Simulation summary

At the DFT-r2SCAN level, Ni6SiS2 in I4mm shows a volume per atom of 11.9 Å^3/atom.
At the DFT-PBEsol level, the Al3Fe3Mn2 (010) surface in Immm (7.9 Å film) (remark: doubtful) shows a theoretical E_gap of 0.00 eV.
According to mBEEF, WSi in P4/nmm (remark: doubtful: it includes the strain energy of another functional's geometry) has a ΔHf of -0.18 eV/atom.
At the vdW-DF3-opt2 level, CuRu2Ti3 in P4/mmm shows a theoretical E_gap of 0.00 eV.
According to PET-MAD-S 1.6 (machine-learned potential), Ti9In2Pd16 in Cm (close pair) has a pair interaction energy (negative = attractive) of 0.442 eV.
At the DFT-HSE06 level, the (001) surface of Mn2Zn5 in C2/c (10.2 Å film) (remark: not the ground state) shows a net spin moment of 1.21 μ_B/atom.
At the DFT-PBEsol level, the MoNbTaP3 (010) surface in Amm2 (4.9 Å film) (remark: doubtful: the cells may differ in a second way, such as a distortion that only some of them made, so their differences needn't come from the stated change) shows an average DOS within approximately ±0.2 eV of the Fermi level of 0.748 states/eV per atom.
At the DFT-r2SCAN level, the ZnIrScY (110) surface in F-43m (7.1 Å film) shows a work function of 3.53 eV.
At the MACE-MPA-0 (machine-learned potential) level, the (100) surface of TiRh2Si in I4/mmm (7.8 Å film) shows an E_surf of 2.06 J/m2.
At the MS-PBEl level, a Mg substitutional on Au (MgAu) in In2Au in Fm-3m (1 in 8) shows an average DOS within approximately ±0.4 eV of the Fermi level of 0.340 states/eV per atom.
According to DFT-HSE06, a neutral B interstitial defect (B_i) in Cr3Mo5N8 in Pmm2 (32-atom cell, from the pure elements) (remark: doubtful: it includes the strain energy of another functional's geometry) has a formation energy E_f of -1.11 eV.
At the DFT-r2SCAN level, the TiHf2N2 (001) surface in C2/m (16.9 Å film) shows a work function of 3.16 eV.
At the DFT-PBEsol level, the NiTiHf2 (110) surface in P4/mmm (6.6 Å film) shows an average DOS within approximately ±0.2 eV of the Fermi level of 1.396 states/eV per atom.
At the DFT-r2SCAN level, ordered Sn0.3Ge0.3Si0.4 in Imm2 shows an alloy formation enthalpy from the Imm2 parent compounds Ge3Si2 and Sn3Si2 of 26.92 meV per atom.
At the AK13 level, 3R-MoS2 shows a theoretical largest spacing between adjacent energy levels near the Fermi level of 1.101 eV and a theoretical HOMO-LUMO gap of 1.101 eV.
According to DFT-r2SCAN, a Sr substitutional on Y (SrY) in B1 YN (12.5% Sr) has a cell length a of 4.940 Å, an average bond length at the dopant site (6 nearest neighbors) of 2.555 Å and a volumetric strain based on volume per atom of 2.749 %.
At the DFT-r2SCAN level, Ti2CoSi2 in P4/mbm shows an average DOS within approximately ±0.2 eV of the Fermi level of 0.461 states/eV per atom.
According to DFT-HSE06, the Ag4CoSc5 (110) surface in P4/mmm (4.6 Å film) has an average DOS within approximately ±0.2 eV of the Fermi level of 0.552 states/eV per atom and a largest on-site spin moment of 1.765 μ_B.
At the r2SCAN+D3(BJ)+SOC level, a C substitutional on S (CS) (6-fold site) in Nb3S4 in P6_3/m (1 in 16) shows a substitution energy of 2.67 eV.
At the DFT-HSE06 level, the (010) surface of LaSeO3F in P-1 (13.4 Å film) shows a theoretical E_gap of 5.25 eV.
At the DFT (LDA) level, NiCo3Fe12 in Pm-3m shows a net spin moment of 2.12 μ_B/atom.
According to r2SCAN+rVV10, ScTi7Ni4 in Cm (far pair) has an average DOS within approximately ±0.4 eV of the Fermi level of 1.128 states/eV per atom and a pair interaction energy (negative = attractive) of -0.286 eV.
At the DFT-PBEsol level, the Mo3Nb2Ti (110) surface in P4/mmm (9.0 Å film) shows an average DOS within approximately ±0.2 eV of the Fermi level of 1.041 states/eV per atom.
At the PET-MAD-S 1.6 (machine-learned potential) level, InAu5Ca4 in P4/mmm shows a ΔHf of -0.72 eV/atom.